First-principles data

When a Zr-on-Ta substitution in D022 tantalum trialuminide (space group I4/mmm) (with 20% zirconium) is calculated with HSE06 hybrid DFT, the density of states within about 0.4 eV of the Fermi level is 0.176 states/eV per atom.
When Pb3Ba (space group R-3m) is calculated with r²SCAN+rVV10, the density of states within about 0.4 eV of the Fermi level is 0.483 states/eV per atom.
When Pt substituting for Ag in AgTaS3 (space group Cmcm) (1 in 6) is calculated with GGA-PBEsol, the density of states within about 0.4 eV of the Fermi level is 0.208 states/eV per atom.
We ran HSE12s on RuIr6Ga (space group P4/mmm) and found that its density of states within about 0.4 eV of the Fermi level is 0.439 states/eV per atom.
We ran r2SCAN meta-GGA on V2NAs (space group P63/mmc) and found that its density of states within about 0.4 eV of the Fermi level is 0.768 states/eV per atom.
When ordered Sn0.25Ge0.625Si0.125 (space group Pm) is calculated with r2SCAN meta-GGA, the density of states within about 0.4 eV of the Fermi level is 0.046 states/eV per atom.
We ran r²SCAN+rVV10 on a neutral Ti vacancy in Al3Co3WTi (space group P-4m2) (simulation box of 32 atoms) and found that its density of states within about 0.4 eV of the Fermi level is 0.646 states/eV per atom, its spin polarisation near the Fermi level is -22.23 %, its net spin moment of the cell is 22.69 μB and its largest spin moment on one atom is 1.842 μB.
When MnV2Zr (space group Immm) is calculated with GGA-PBEsol, the density of states within about 0.4 eV of the Fermi level is 1.065 states/eV per atom, the shear modulus (Hill average) is 42.15 GPa, the Young's modulus (Hill average) is 117.0 GPa, the Poisson's ratio (Hill average) is 0.388, the longitudinal speed of sound in a polycrystal is 5.661 km/s and the transverse speed of sound in a polycrystal is 2.418 km/s.